First-principles data

crystal & symmetry & system & method & remark & result \\
\hline
SbAs3Se6 & P21/m & Ni on As's site, site 2e at 0.59 0.25 0.63 & r2SCAN+rVV10 with HSE06 band edges & - & ZPL (h⁺ capture at q = -3) 0.65 eV; Franck–Condon shift for hole capture at charge -3 0.33 eV; avg. phonon energy (h⁺ capture at q = -3) 15 meV; lower bound on the Huang–Rhys factor S for hole capture in charge state -3 21.5; classical activation energy for non-radiative capture of a hole by the defect with charge -3 0.07 eV; peak photon energy emitted if hole capture by the -3 charge state is radiative 0.31 eV \\
BaDy2NiO5 & Immm & (010) surface, ending in 2 O over BaDy2NiO & r2SCAN+U & - & E$_{surf}$ 1.10 J m-2 \\
wurtz-kesterite Li$_2$Se$_4$SnZn & - & Zn antisite on the Sn site, in the growth that favours it most & r2SCAN with HSE06 band edges & further charges may be stable & energy of defect formation with the Fermi level at the gap centre 1.30 eV \\
La$_2$O$_3$ & P-3m1 & diffusion of O-site N via O vacancies, hexagonal, charge state +1 & r2SCAN meta-GGA & - & E$_m$ in the (0 0 1) plane 0.72 eV; maximum saddle-point energy of jumps in which the solute moves 0.65 eV; upper limit on E$_{mig}$ for 3D diffusion 0.88 eV \\
Li4Ga3Si3O12Br & P-43n & (110) surface, ending in half a plane of Li2Br over O, from the bulk band edges & r2SCAN meta-GGA & - & CBM depth below vacuum 3.30 eV \\
ilmenite O$_3$SnZn & - & Sn antisite on the Zn site, in the growth that favours it most & r2SCAN with HSE06 band edges & further charges may be stable & energy of defect formation with the Fermi level at the gap centre -2.38 eV \\
ScCuGe & P-62m & - & r2SCAN meta-GGA & - & shortest Cu–Ge distance 2.51 Å; shortest Sc–Ge distance 2.77 Å \\
Ba0.5Ca0.5MoO4 & I41/a & random alloy & r2SCAN meta-GGA & - & mean atomic volume 14.8 Å³ per atom \\